Formula & Space group & Functional & Mean Bader charge (Ti) [e] & Mean Bader charge (Co) [e] & Mean Bader charge (Ni) [e] \\
\hline
NiCo$_{4}$Ti$_{5}$ & #123 & r2SCAN meta-GGA & 1.32 & -1.31 & -1.36 \\